First-principles data

1. PbGeS2, 2D slab: GGA-PBE ionization energy 4.49 eV
2. (100) RuPdGe2 surface in P21, monoclinic, 4.8 Å thick film: GGA-PBEsol ionization energy 4.76 eV